DFT results

scission of surface-bound Mo(CH3)Cl3 into surface-bound MoCl3 and CH3 on Mo(110) | RPBE//rev-vdW-DF2 (remark: this method puts whole depositions too far uphill; a bond is so stretched that an adsorbate may be little more than its pieces) | Δ_rE for separately adsorbed species 0.12 eV
otherwise clean Si(001)-2×1, reaction SiH2CH3* → SiH(CH3)* + H* (decomposition of an adsorbed fragment; the group's H moves to a surface Si atom that is bonded to its site, and its Si atom bonds to a surface Si atom that is bonded to its site) at neighbouring atoms of two dimers in one row (Si-SiH2CH3 and Si-H), 2.36 nm² cell | rev-vdW-DF2//r²SCAN+rVV10 (remark: not checked against measurements; a bare dimer is flat rather than buckled in some state) | energy of reaction -0.11 eV
elementary step CHCHC* → CHC* + CH* on Rh(111) at an I precoverage of 4.0 nm⁻², 1.01 nm² cell | r²SCAN+rVV10//rev-vdW-DF2 (remark: not checked against measurements; the slab's lower magnetic state isn't used) | Δ_rE for separately adsorbed species 0.28 eV
the reaction CH2CHCHCH* → CHCHCHCH* + H* on Si-terminated tetragonal MoSi2(112) | optB88-vdW//rev-vdW-DF2 (remark: not checked against measurements) | Δ_rE for separately adsorbed species 0.33 eV
amorphous SiO2 with 4.1×10¹⁴ OH/cm², reaction [C2H3O2]* + AlMe3 → Me* + [C2H3O2]AlMe2 (AlMe3 = trimethylaluminium) at a full inhibitor layer of acetic acid (bound by AcOH + OH* → C2H3O2* + H2O; 3.4 per nm²), 1.45 nm² cell | r²SCAN+rVV10 (remark: not checked against measurements; one patch of a glass that a learned potential made; the slab has a lower form) | reaction energy to the adsorbed products, relative to the separated reactants -1.93 eV | overall reaction energy, separated reactants to separated products -1.22 eV
the reaction CO2* → CO* + O* on Si-terminated Mo5Si3(110) | RPBE//rev-vdW-DF2 (remark: not checked against measurements) | Δ_rE for separately adsorbed species -1.48 eV
dissociation of adsorbed cyclo[C(CH2CH3)(SiI3)CHCHCHCH] into adsorbed EtCp and SiI3 on the Ni/Si-terminated (111) surface of NiSi | r²SCAN+rVV10//rev-vdW-DF2 (remark: not checked against measurements) | Δ_rE for separately adsorbed species -1.79 eV
amorphous Al2O3 with 7.2×10¹⁴ OH/cm², reaction O-[C4H12NSi]* + Mo(NMe2)4 → O-Mo(NMe2)3* + [C4H12NSi]NMe2 (Mo(NMe2)4 = tetrakis(dimethylamido)molybdenum) at a full inhibitor layer of bis(dimethylamino)dimethylsilane (bound by SiMe2(NMe2)2 + H* → SiC4H12N* + C2H7N; 1.8 per nm²), 1.11 nm² cell | rev-vdW-DF2//r²SCAN+rVV10 (remark: not checked against measurements; its electronic state is in doubt; one patch of a glass that a learned potential made; the slab has a lower form) | reaction energy to the adsorbed products, relative to the separated reactants 1.55 eV
the reaction SiH2I* → SiHI* + H* on Si-terminated MnP-type RhSi(011) (axes b < a < c) | r²SCAN+rVV10//rev-vdW-DF2 (remark: not checked against measurements) | Δ_rE for separately adsorbed species -0.07 eV
reaction acac* + HI* → Hacac* + I* on Ir(111), Hacac: acetylacetone (enol), acac: acetylacetonate | rev-vdW-DF2 (remark: not checked against measurements) | Δ_rE for separately adsorbed species -1.68 eV
CH3N(CH3)CH2CN(CH3)CH3* → CH3N(CH2)CH2CN(CH3)CH3* + H* on Ni(111) | RPBE//rev-vdW-DF2 (remark: not checked against measurements) | Δ_rE for separately adsorbed species 0.09 eV
TiN(111), with a full layer of O in the places of the next N, and H on one O in three, reaction butanal → C4H7O* + H* (by C-H scission), 0.93 nm² cell | RPBE//r²SCAN+rVV10 (remark: not checked against measurements) | reaction energy to the adsorbed products, relative to the separated reactants 2.80 eV
CH3N(CH2)CH3* → CH3N(CH)CH3* + H* on W(110) | r²SCAN+rVV10//rev-vdW-DF2 (remark: not checked against measurements) | Δ_rE for separately adsorbed species -0.60 eV
breakdown of CH3C(C)CHC(C)CH3 already adsorbed on ruthenium (0001) into CH3C(C)CHCCH3* and adsorbed C | RPBE//rev-vdW-DF2 (remark: not checked against measurements) | Δ_rE for separately adsorbed species 0.61 eV
fragmentation of surface-bound SiH3SiHSiH3 into surface-bound SiH3SiH and SiH3 on the Si-terminated (021) plane of C49-type TiSi2 (a shortest, b longest) | RPBE//rev-vdW-DF2 (remark: not checked against measurements) | Δ_rE for separately adsorbed species -0.40 eV
Ta(CH3)2NCl2* decomposition to Ta(CH3)2Cl2* + N* on the N termination of ε-TaN(10-11) | optB88-vdW//rev-vdW-DF2 (remark: this method puts whole depositions too far uphill) | Δ_rE for separately adsorbed species 0.42 eV